## Cs3K3H4F2 (C2)
HSE12s results
calculated band gap: 4.02 eV

## Zr$_{2}$Ta$_{2}$C$_{3}$ (C2/m), under an applied pressure of 3 GPa
vdW-DF-cx results
calculated band gap: 0.00 eV

## CaPtO$_{3}$ (P6$_{3}$mc)
HSE06 hybrid DFT results
calculated band gap: 3.74 eV

## Pt$_{3}$Cd$_{7}$ (Im$\bar{3}$m)
r2SCAN meta-GGA results
calculated band gap: 0.00 eV